DFT results

MACE-MPA-0 (machine-learned potential) run on Pu2SeS (space group P4/mmm) finished: volume per atom = 23.7 Å^3/atom
DFT-PBEsol run on TiS3 (space group P21/m) finished: theoretical energy gap between occupied and unoccupied states = 0.194 eV
DFT-r2SCAN run on Nb2WTiO8 (space group Cmmm), (010) surface, 3.4 Å film finished: average nearest-neighbor distance = 1.933 Å, extent of the slab's atomic coordinates along the surface normal = 2.554 Å, shortest interatomic distance d_min = 1.922 Å
SOGGA run on Hf3Rh2NiGa3 (space group P-62m), (10-10)-oriented surface, 12.3 Å film (remark: doubtful: it includes the strain energy of another functional's geometry) finished: surface energy γ = 2.42 J m⁻²